First-principles data

aqueous Ga-As scission with H3PO4 as the etching species (Ga(OH)2(H2O)-AsH2 cluster for GaAs), explicit solvation by 4 further H2O, 1 mol dm⁻³ etchant, mechanism in which the metal first coordinates the new ligand
functional: LC-ωPBE-D3(BJ)/SMD//B3LYP-D4
remark: this method missed its lab check; includes the metal's uptake of water; the metal may hold too few waters
Gibbs energy of the reactant complex relative to the separated reactants (25 °C): -21.2 kJ/mol
Gibbs energy of the first transition state relative to the separated reactants (Ga-O forms, 25 °C): 9.5 kJ/mol
Gibbs energy of the first intermediate relative to the separated reactants (with the bond whole and a new group other than water on the metal, 25 °C): -36.6 kJ/mol
Gibbs energy of the second transition state relative to the separated reactants (2 H transfers, 25 °C): 28.1 kJ/mol
Gibbs energy of the second intermediate relative to the separated reactants (with the bond whole and a new group other than water on the metal, 25 °C): -23.0 kJ/mol
Gibbs energy of the third transition state relative to the separated reactants (Ga-As breaks, 25 °C): -7.9 kJ/mol

amorphous Ga-Zn-O with Ga:Zn = 1:5, O atom (neighbours Ga at 1.98 Å (which has 5 O), Zn at 1.99 Å (4 O), Zn at 2.03 Å (5 O), Zn at 2.04 Å (5 O); 2.45 Å from the defect) at interstitial H (charge 0; as H on metal; nearest metals Zn at 1.7 Å, Zn at 1.8 Å, Zn at 3.0 Å, Zn at 3.1 Å and Zn at 3.3 Å)
functional: LAK on r2SCAN geometries
remark: a learned potential made the glass; this form is never the stable one in HSE06
isotropic ¹⁷O hyperfine coupling: -30.1 MHz
principal ¹⁷O hyperfine value (smallest in size): -12.6 MHz
principal ¹⁷O hyperfine value (middle in size): -12.7 MHz
principal ¹⁷O hyperfine value (largest in size): -65.1 MHz

adsorbate-free monoclinic HfO2(-111), reaction HfCl4 → HfCl3* + Cl* (dissociative adsorption), 1.31 nm² slab cell
functional: transition-state theory on HSE06-D3(BJ)//r2SCAN+rVV10
remark: r2SCAN+rVV10 missed its lab check on barriers; a lower path may exist
log10 of the rate constant of crossing the barrier in s⁻¹ (from the adsorbed state, 100 °C): 2.0
log10 of the rate constant of crossing the barrier in s⁻¹ (from the adsorbed state, 200 °C): 4.2
log10 of the rate constant of crossing the barrier in s⁻¹ (from the adsorbed state, 300 °C): 5.7
log10 of the rate constant of crossing the barrier in s⁻¹ (from the adsorbed state, 400 °C): 6.7

monoclinic ZrO2 (space group P21/c), Si on Zr's site, net spin 1 μB at charge +1 and 0 μB at charge 0, in a metastable form at charge +1
functional: hybrid DFT (HSE06)
remark: from an extrapolated curve; such barriers missed their lab check, and real ones can be far lower
Marcus capture barrier (electron capture at charge +1): 1.87 eV

amorphous SiO2 surface with an OH density of 4.1 nm⁻², reaction O-H* + GeH4 → O-GeH3* + H2, lateral cell area: 1.45 nm²
functional: r2SCAN+rVV10
remark: this method missed its lab check on barriers; one patch of a glass that a learned potential made; the adsorbed and transition states count from slightly different forms of the surface; the slab has a lower form
activation barrier (from the adsorbed state): 1.71 eV

amorphous 3:1:2 indium-gallium-zinc oxide, Zn atom (bonded to 4 O; 3.64 Å from the defect) at an O vacancy holding two H (charge 0; as two H on metals; the missing O was bonded to 4 In; nearest metals In at 1.9 Å, In at 2.2 Å, In at 2.4 Å, In at 2.4 Å and Ga at 3.4 Å)
functional: DFT (r2SCAN)
remark: such values missed their lab check; a learned potential made the glass
quadrupole coupling C_Q of ⁶⁷Zn: 25.6 MHz
field-gradient asymmetry η: 0.70

antiparallel bilayer PtS2 with AbC AcB stacking, biaxial strain of -4%, stacking sequence read from the bottom up, capital letters denote anions
functional: r2SCAN+rVV10
remark: not checked against measurements
valence band maximum relative to the vacuum above (at 0.29 of the way from Γ to K): -6.161 eV
share of the valence band maximum on layer 1 from the bottom: 55 %
share of the valence band maximum on layer 2 from the bottom: 45 %
conduction band minimum relative to the vacuum above (at 0.71 of the way from Γ to K): -4.746 eV
share of the conduction band minimum on layer 1 from the bottom: 27 %
share of the conduction band minimum on layer 2 from the bottom: 73 %

O vacancy near the interface of HfO2/SiO2 on the Si(001) substrate, 2.1 Å into the amorphous SiO2 from interface 2, the first interface of SiO2 with HfO2, at a site bonded to 2 Si
functional: hybrid DFT (HSE06)
remark: one site in one model; one charge is only metastable; includes a wider rearrangement of the stack; this method missed its lab check
transition level above valence band of Si (+2/0): -0.13 eV
transition level below conduction band of Si (+2/0): 1.25 eV
transition level above valence band of amorphous SiO2 (+2/0): 3.53 eV
transition level below conduction band of amorphous SiO2 (+2/0): 3.95 eV
transition level above valence band of amorphous HfO2 (+2/0): 3.07 eV
transition level below conduction band of amorphous HfO2 (+2/0): 2.49 eV